Simulation summary

SCAN gives Rb2KAsCl5F in I4mm (remark: doubtful: it includes the strain energy of another functional's geometry) an energy of mixing from Rb2KAsF6 and Rb2KAsCl6 in the Fm-3m structure of -4.892 meV/atom.